Simulation summary

rubidium magnesium hydride (R3̄m) | r2SCAN meta-GGA | nearest neighbours (Mg–H) 1.97 Å | nearest neighbours (Rb–H) 2.99 Å
LaSc₄Zn₅ (P4/mmm) | r2SCAN meta-GGA | energy of formation -0.37 eV per atom
Pd₈CuSb₂ (Immm) | r2SCAN meta-GGA | mean interband ε2 from 800 to 2500 nm 43
Au₂TeSe (Cm) | r²SCAN+rVV10 | bulk modulus 31 GPa
PdAuF6 (P-1) | r2SCAN meta-GGA | electron mass (at 5° from [1−11]) 1.7 m_e | electron mass (along [1−1−1]) 4.7 m_e
Cs₂LiGeCl₅ (Cmc2₁) | r²SCAN+rVV10 | mean Bader basin volume (Cs) 36.6 Å³ | mean Bader basin volume (Li) 3.8 Å³ | mean Bader basin volume (Ge) 17.3 Å³ | mean Bader basin volume (Cl) 34.7 Å³
Ca₃As₂F (C2/c) | r2SCAN meta-GGA | distance to the next valence band 0.00 eV
CeSBr₃ (C2/m) | r²SCAN+U | site moments (Ce) 0.64 μB | site moments (S) 0.19 μB